Calculations on oxygen interstitial (O_i) in amorphous In-Zn oxide with In:Zn = 5:1 (at a site where it rests at charge 0 as a peroxide ion, with O bonded to In at 2.19 Å, In at 2.20 Å, In at 2.64 Å, and O bonded to In at 2.13 Å, In at 2.29 Å) with HSE06 (relaxed in HSE06) (remark: a learned potential made the glass; not checked against measurements, and a related check on crystals missed; one site in one model; includes a lasting rearrangement of the glass; a lower form of another sort isn't counted) yield an effective correlation energy U of -0.81 eV.
With r²SCAN+rVV10, we obtain for polar orthorhombic (Pca21) HfO2 with Y on 3.12% of the cation sites and V on 3.12% of the cation sites (stress-free, one quasi-random Hf30YVO64 cell) (remark: not checked against measurements) a VRH bulk modulus of 201 GPa and a VRH shear modulus of 110 GPa.